First-principles data

r2SCAN predicts that monoclinic Ba3Ti3O8 [C2/m] has a shear modulus of 89 GPa and an E of 222 GPa.
r2SCAN gives cubic Pb4Os6O19 [I23] a shear modulus of 51 GPa and an E of 136 GPa.
r2SCAN+U predicts that rhombohedral Cs4ZnP2 [R-3m] has a shear modulus of 6 GPa and an E of 17 GPa.
r2SCAN gives tetragonal LaMn2Si2 [I4/mmm] a shear modulus of 68 GPa and an E of 161 GPa.